Crystal, Space group, Case, Theory, Strain energy per atom [meV atom⁻¹], Uniaxial stress σ (positive in tension) [GPa]
Ca₃S₄Sr, "P4/mmm, tetragonal", -1.5% [110] uniaxial strain, r²SCAN+D3(BJ), 2.382, -2.194